GGA-PBEsol gives trigonal Al3As2Sb (space group P3m1) (remark: doubtful) a conduction-band effective mass of 0.10 m₀.
GGA-PBE gives monoclinic Zn3MgO4 (space group Cm) (biaxial ε_∥ = +2.4%, (100) plane) (remark: doubtful: it includes the strain energy of another functional's geometry) a strain-induced change in total energy of -1.825 meV/atom.